Compound	Case	Theory	Remark	Result
substitutional fluorine impurity (F_O) in low-density (5.24 g cm⁻³) amorphous InGaZnO4	at the oxygen site bound to zinc at 2.02 and 2.04 Å and to indium at 2.22 and 2.23 Å prior to defect formation	DFT-HSE06	a learned potential made the glass; not checked against measurements; one site in one model	reaction energy for filling the oxygen vacancy with ½F2 (charge state 0 → +1, Fermi level at the CBM, negative if favorable) -4.78 eV; reaction energy for filling the oxygen vacancy with ½F2 (charge state +2 → +1, Fermi level at the CBM, negative if favorable) -4.97 eV
an adlayer of atomic Si on Si-terminated NbSi2(10-12)	1.53 nm² cell	r2SCAN+rVV10//rev-vdW-DF2	not checked against measurements	E_f per adsorbate at 0.7 nm⁻² (average, referenced to SiH4(g) and H2(g)) -0.24 eV; E_f per adsorbate at 7.8 nm⁻² (average, referenced to SiH4(g) and H2(g)) -0.25 eV; E_f per adsorbate at 9.8 nm⁻² (average, referenced to SiH4(g) and H2(g)) -0.18 eV; E_f per adsorbate at 11.7 nm⁻² (average, referenced to SiH4(g) and H2(g)) -0.12 eV; E_f per adsorbate at 13.7 nm⁻² (average, referenced to SiH4(g) and H2(g)) -0.09 eV